Within r2SCAN+rVV10, the 180° domain wall on (31-40) in wurtzite SiC (an IDB* with a kink every 3½ cells, whose step moves those kinks, at +2% biaxial strain across the polar axis) (remark: this method missed its lab check) is found to have an interfacial expansion normal to the DW of 4 pm. Within rev-vdW-DF2, the reaction cyclo[C(CHCH)CHCHCHCHCH]* → cyclo[C(CHCH)CCHCHCHCH]* + H* on Ru(10-15) (remark: not checked against measurements) is found to have a ΔE_rxn (species adsorbed separately) of -0.10 eV.